Formula & Space group & Theory & Mean first-shell distance at the Sn site [Å] \\
\hline
ordered Sn0.625Ge0.125Si0.25 & Cm, no. 8 & r²SCAN & 2.699 \\